Calculated properties

[ωB97M-V//ωB97X-D3(BJ)] gaseous Ca(O2CH)2, name: bis(formato)calcium: Ca 4s share of the extra electron's orbital in the relaxed anion = 52 %, share of the extra electron's orbital in the relaxed anion that lies outside the free atoms' occupied shells = 43 %, root-mean-square radius of the extra electron's orbital in the relaxed anion = 3.2 Å
[ωB97M-V//ωB97X-D3(BJ)] gaseous CaH, name: calcium monohydride: Ca 4s share of the extra electron's orbital in the relaxed anion = 67 %, H 1s share of the extra electron's orbital in the relaxed anion = 14 %, share of the extra electron's orbital in the relaxed anion that lies outside the free atoms' occupied shells = 19 %, root-mean-square radius of the extra electron's orbital in the relaxed anion = 2.9 Å
[ωB97M-V//ωB97X-D3(BJ)] gaseous Ca(OH), name: hydroxocalcium: Ca 4s share of the extra electron's orbital in the relaxed anion = 84 %, share of the extra electron's orbital in the relaxed anion that lies outside the free atoms' occupied shells = 14 %, root-mean-square radius of the extra electron's orbital in the relaxed anion = 3.0 Å